DFT results

the interface between Mo₅Si₃ and Si (111), with segregated Sr was studied in r2SCAN with HSE06 band edges (remark: this method failed its lab check), where its barrier height Φ_Bn equals 0.32 eV and its barrier height Φ_Bp equals 0.80 eV. Within r2SCAN with HSE06 band edges, the interface between NiSi and Si (110), with segregated Zr (remark: this method failed its lab check) is found to have a barrier height Φ_Bn of 0.42 eV and a barrier height Φ_Bp of 0.70 eV. Within r2SCAN+rVV10 with HSE06 band edges, ThN (100) (Fm-3m)/B (10-11) (R-3m) (remark: this method failed a lab check: a barrier's change between two metals on one substrate) is found to have a barrier height Φ_Bn of 1.80 eV and a barrier height Φ_Bp of 0.26 eV. Within r2SCAN with HSE06 band edges, the interface between YB₂ and AlGaN₂ (000-1) (remark: this method failed its lab check) is found to have a barrier height Φ_Bn of 0.43 eV and a barrier height Φ_Bp of 3.75 eV. Within r2SCAN+rVV10 with HSE06 band edges, HfTe₃ (10-1) (P2₁/m)/ZnF₂ (100) (P4₂/mnm) (remark: this method failed a lab check: a barrier's change between two metals on one substrate) is found to have a barrier height Φ_Bn of 0.86 eV and a barrier height Φ_Bp of 5.30 eV. Mo (110)/HfO₂ (001) (tetragonal zirconia structure) was studied in r2SCAN+rVV10 with HSE06 band edges, where its barrier height Φ_Bn equals 2.04 eV. Within r2SCAN with hybrid band edges, amorphous Nb0.9Si0.1O2.45 on monolayer MoSe2 (remark: a learned potential made the glass; this method failed its lab check) is found to have a CBO (Nb₀.₉Si₀.₁O₂.₄₅ relative to MoSe₂) of -0.085 eV and a VBO (barrier for holes) of 3.506 eV. the interface between TiAl₃ and AlN (000-1) was studied in r2SCAN with HSE06 band edges (remark: this method failed its lab check), where its barrier height Φ_Bn equals 1.76 eV and its barrier height Φ_Bp equals 3.85 eV. the interface between Pt₂Si and O-terminated diamond (110) was studied in r2SCAN with HSE06 band edges (remark: this method failed its lab check), where its barrier height Φ_Bn equals 3.48 eV and its barrier height Φ_Bp equals 1.82 eV. Within r2SCAN+rVV10 with HSE06 band edges, NbB₂ (0001) (P6/mmm)/SrZn₂P₂ (0001) (P-3m1) (remark: this method failed a lab check: a barrier's change between two metals on one substrate) is found to have a barrier height Φ_Bn of 0.55 eV and a barrier height Φ_Bp of 0.90 eV. Within r2SCAN with HSE06 band edges, Rh on β-Ga2O3(001) (remark: this method failed its lab check) is found to have a barrier height Φ_Bn of 1.20 eV and a barrier height Φ_Bp of 2.99 eV. Within r2SCAN with HSE06 band edges, the interface between TiH₂ and GaN (10-10) (remark: this method failed its lab check) is found to have a barrier height Φ_Bn of 0.50 eV and a barrier height Φ_Bp of 2.66 eV.